crystal, space group, theory, remark, electron band mass [m₀]
BeOsGe, I4mm, r2SCAN, -, 0.47
Ge4SSeTe2, "Pm, No. 6", LDA, -, 0.16
IrTaO4, I41md, r2SCAN, -, 2.83
Sc2ZnTiO6, "R-3, No. 148", PBEsol, doubtful, 1.61
CsCa4As3, P4/mmm, TPSS, -, 0.37
LiAlS2, P-4m2, PBEsol, doubtful, 0.49
K2Li4BiAs, Pmm2, PBEsol+D3(BJ), -, 0.18
TiRuAl2, F-43m, SCAN, -, 0.41
CaAgSbO4, I-4, HSE06, -, 0.50
Mg4HfGe3O12, "P-1, No. 2", PBEsol, -, 0.40
C4F12P2, P-1, PBEsol+D3(BJ), doubtful, 3.85
PbCaF4, "P4/mmm, No. 123", r2SCAN, -, 0.85